{"compound": "orthorhombic NaCuFeO2", "space_group": "#62", "method": "PBE+U", "largest spin moment on one atom [μB]": 3.720}
{"compound": "monoclinic ZrGeSi4N8", "space_group": "#6", "method": "GGA-PBE", "volume [Å³/atom]": 12.0}